First-principles data

vdW-DF-cx run on LaYCu2Hf4N8 in Amm2, No. 38 (remark: doubtful: it includes the strain energy of another functional's geometry) finished: energy of mixing ΔE_mix (reference states: LaCuHf2N4 and YCuHf2N4, both in space group Cmcm) = 3.392 meV/atom